Chevrel-phase TlMo6Se8: theory against experiment

Band gap. Calculations give 0.00 eV with WC, 0.00 eV with SCAN, 0.00 eV with GFN1-xTB (tight binding), 0.00 eV with r2SCAN meta-GGA, 0.00 eV with vdW-DF-cx, 0.00 eV with DFT (PBE) and 0.00 eV with DFT (PBEsol). Measurements give 0 eV (Chevrel, PbMo6S8 type, a metal, no gap).